Task: estimate the PBEsol result for Cu$_{7}$In$_{6}$ (R$\bar{3}$m).
Answer: DOS within ~0.4 eV of E$_{F}$ 0.330 states/eV per atom

Q: What does r2SCAN give for the $\mathrm{Re_{Al}}$ defect (site 1 of 2) in CaAl$_{2}$O$_{4}$ (calcium monoaluminate) (P2$_{1}$/m) (1 in 8)?
A: The total spin moment per cell is 2 μB.

Task: estimate the HSE06 result for a neutral Ca vacancy (site 2 of 2) in CaGeO3 (C2/c) (40-atom cell).
Answer: calculated largest eigenvalue gap in the neighborhood of the Fermi level 3.196 eV, calculated gap between the highest occupied and lowest unoccupied levels 1.744 eV, total spin moment per cell 2 μB and largest local magnetic moment (spin contribution) 0.780 μB

Q: What does r2SCAN give for Cd substituting for Cu in B2 PdCu (Pm-3m) (1 in 16)?
A: The ΔE$_{sub}$ is -0.66 eV.

Q: What does PBEsol give for Tl2Cu2GeTe4 (Fmm2)?
A: The calculated VBM–CBM gap is 0.00 eV.

Q: What does HSE06 give for Au4Ag2Li3 (C2/m)?
A: The ΔH$_{f}$ is -0.34 eV/atom.

Task: estimate the HSE06 result for the $\mathrm{Re_{Ti}}$ defect in 1T-titanium(IV) selenide (11.1% Re).
Answer: DOS within ~0.4 eV of E$_{F}$ 0.142 states/eV per atom and spin polarisation near the Fermi level -27.30 %

Task: estimate the r2SCAN result for the $\mathrm{Cd_{Ga}}$ defect (site 3 of 3) in Ga$_{3}$AlAs$_{4}$ (P2$_{1}$) (1 in 12).
Answer: cell parameter a 6.989 Å, unit-cell parameter b 6.982 Å, c 6.982 Å, average of the 4 shortest interatomic distances from the doping site 2.641 Å and change in cell volume per atom 0.886 %

Task: estimate the r²SCAN+SOC result for the (11$\bar{2}$0) face of RbLiSnF$_{6}$ (P312) (8.1 Å film) (remark: doubtful: it includes the strain energy of another functional's geometry).
Answer: surface energy per unit area 0.76 J m-2

Task: estimate the HSEsol result for Sc$_{6}$PtS$_{2}$ (P$\bar{6}$2m).
Answer: volume per atom 18.5 Å3/atom

Task: estimate the mTASK result for Al$_{3}$P$_{2}$Sb (Imm2).
Answer: calculated direct band gap 1.704 eV

Task: estimate the PBEsol result for HfAl$_{2}$Ga (F222) (remark: doubtful).
Answer: extinction coefficient k at 589 nm 2.303

Q: What does r²SCAN+D3(BJ) give for In$_{3}$Ga$_{5}$Se$_{4}$S$_{4}$ (Pm)?
A: The average interlayer distance d is 8.139 Å.

Task: estimate the EAM (force field) result for the (10$\bar{1}$0) face of Fe$_{2}$Co$_{2}$PtNi (P$\bar{3}$m1) (14.0 Å film).
Answer: surface energy per unit area 2.29 J m-2

Task: estimate the PBEsol result for the (11$\bar{2}$0) face of La$_{2}$Y$_{3}$ (R$\bar{3}$m) (3.6 Å film) (remark: doubtful: the cells may differ in a second way, such as a distortion that only some of them made, so their differences needn't come from the stated change).
Answer: surface energy per unit area 1.12 J m-2

Q: What does AM05 give for MnPt$_{3}$Cu (Cmcm) (remark: not the ground state)?
A: The DOS within ~0.2 eV of E$_{F}$ is 0.838 states/eV per atom, the spin polarisation near the Fermi level is 41.67 % and the largest local magnetic moment (spin contribution) is 3.581 μB.

Task: estimate the PBEsol result for the $\mathrm{As_{In}}$ defect in chalcopyrite silver indium disulfide (1 in 10).
Answer: calculated largest eigenvalue gap in the neighborhood of the Fermi level 0.530 eV and calculated gap between the highest occupied and lowest unoccupied levels 0.530 eV
In experiments on undoped AgInS2 (chalcopyrite, I-42d), the band gap is 1.9 eV (direct, at unspecified low temperature, electroreflectance).

Q: What does SOGGA give for ZnCd$_{3}$Te$_{4}$ (P1)?
A: The calculated VBM–CBM gap is 0.85 eV.

Task: estimate the PBEsol result for the $\mathrm{Ru_{Bi}}$ defect in Bi$_{2}$Si$_{3}$O$_{9}$ (P6$_{3}$/m) (1 in 4).
Answer: total spin moment per cell 1 μB and largest local magnetic moment (spin contribution) 0.642 μB

Q: What does PBEsol give for Zn substituting for In in Ti2MnIn (P4/mmm) (1 in 8)?
A: The DOS within ~0.4 eV of E$_{F}$ is 0.595 states/eV per atom.

Task: estimate the sX-LDA result for the (110) face of PbSn$_{2}$SSe$_{2}$ (I4/mmm) (14.8 Å film).
Answer: IP 4.15 eV

Task: estimate the PBEsol result for the $\mathrm{Sr_{Nb}}$[0] defect in Sr$_{2}$FeNbO$_{6}$ (strontium iron niobate) (P2$_{1}$/c) (40-atom cell) (remark: not the ground state).
Answer: average outward displacement of the defect's nearest neighbors 0.310 Å and greatest distance moved by any host atom 0.330 Å

Q: What does r2SCAN give for the (001) surface of NbNi4P2 (P42/mnm) (5.3 Å film)?
A: The mean NN distance is 2.260 Å, the height difference between the highest and lowest nuclei in the film is 3.681 Å and the smallest interatomic separation is 2.181 Å.

Task: estimate the PBEsol result for the $\mathrm{Ag_{Pd}}$ defect in SrPdPO$_{5}$ (C2/c) (1 in 4) (remark: doubtful: a missing or small moment may come from starting with too little spin, or none).
Answer: DOS within ~0.4 eV of E$_{F}$ 0.267 states/eV per atom